Mo6GaSb (Pm-3) by vdW-DF2 (remark: doubtful: it includes the strain energy of another functional's geometry) => formation energy 0.24 eV atom⁻¹
GeBiSbS₄ (I-4m2, No. 119) by DFT-PBE => formation energy -0.21 eV atom⁻¹
LiF (Fm-3m) by PET-MAD-S 1.6 (machine-learned potential) => formation energy -3.19 eV atom⁻¹; vs measured: formation enthalpy -611.9 kJ/mol, or -3.171 eV/atom (rock-salt, 298 K)
WMoO₆ (P4/nmm, No. 129) by DFT-PBE => formation energy -2.06 eV atom⁻¹